| Crystal | System | Theory | Remark | Result |
|---|---|---|---|---|
| unsupported 3-cation-layer HfO$_2$ (100) slab cleaved from the antipolar Pbca phase | pristine surface, indexed using lattice parameters 10.0, 5.2 and 5.0 Å | r2SCAN+rVV10 | not checked against measurements; it may have no barrier to the lower form; only metastable; the k-mesh can miss a band edge | ionisation energy (face with the higher vacuum level) 7.29 eV; ionisation energy (face with the lower vacuum level) 7.04 eV; electron affinity (face with the higher vacuum level) 3.46 eV; electron affinity (face with the lower vacuum level) 3.22 eV; calculated band gap (counting any surface states) 3.83 eV |
| unsupported (110) nanosheet comprising 8 cationic layers of orthorhombic Pca21-Hf$_{0.5}$Zr$_{0.5}$O$_2$ | alternating hafnium and zirconium planes, polar along c, strained -1.5% in both in-plane directions, both faces bare | one-shot HSE06 on r2SCAN+rVV10 orbitals and geometries | not checked against measurements; the k-mesh can miss a band edge | ionisation energy (mean of both faces) 6.42 eV; electron affinity (mean of both faces) 1.31 eV; calculated band gap (counting any surface states) 5.12 eV |
| slab model of the monoclinic ZrO$_2$ (011) surface (P21/c, free-standing, 8 cation layers) | surface loading of 2 H$_2$O for every 38 Å² of each face | one-shot HSE06 on r2SCAN+rVV10 orbitals and geometries | not checked against measurements; sensitive to the arrangement of H; the k-mesh can miss a band edge | ionisation energy (mean of both faces) 7.50 eV; electron affinity (mean of both faces) 2.04 eV; calculated band gap (counting any surface states) 5.46 eV |
| slab model of the tetragonal HfO$_2$ (101) surface (P42/nmc, free-standing, 6 cation layers) | indices referred to a 3.6 × 3.6 × 5.2 Å cell, clean surfaces, 2 Lu substituting for Hf and 1 O vacancy per 45 Å² surface cell, dopants in the second cation layer from the surface | one-shot HSE06 on r2SCAN+rVV10 orbitals and geometries | not checked against measurements; the doped film is only metastable; the k-mesh can miss a band edge; 4f levels left out | ionisation energy (face near the dopants) 6.89 eV; ionisation energy (far face) 7.91 eV; electron affinity (face near the dopants) 1.56 eV; electron affinity (far face) 2.58 eV; calculated band gap (counting any surface states) 5.33 eV |
| (001) slab in vacuum with 6 cation layers cleaved from bulk θ-Al$_2$O$_3$ (space group C2/m) | hkl for a 11.8 × 2.9 × 5.6 Å cell, 2×1 in-plane cell, +2 HCl per face per 34 Å² | r2SCAN+rVV10 | the same calculation in HSE06 missed its lab check; sensitive to the arrangement of H; the k-mesh can miss a band edge | ionisation energy (from the bulk band edge, mean of both faces) 8.28 eV |
| (110)-cut slab of B1-MgO (Fm-3m) with 10 cationic layers and vacuum on both sides | 2×2 cell, with 2 × (O replaced by 2 F) on each face per 50 Å² cell | r2SCAN+rVV10 | the same calculation in HSE06 missed its lab check; the k-mesh can miss a band edge | ionisation energy (from the bulk band edge, mean of both faces) 7.67 eV |
| isolated slab of 6 cation layers cleaved from bulk brookite TiO$_2$ parallel to (100) | indexed with a = 9.2 Å, b = 5.4 Å, c = 5.1 Å, coverage of 3 H$_2$O per 28 Å² on each surface | one-shot HSE06 on r2SCAN+rVV10 orbitals and geometries | this method missed its lab check; some molecules are loosely bound and turn easily; sensitive to the arrangement of H; the k-mesh can miss a band edge | ionisation energy (from the bulk band edge, mean of both faces) 7.55 eV |